Calculated properties

According to MACE-MPA-0 (machine-learned potential), WSeO₆ in P4/mmm has a bulk modulus of 128 GPa.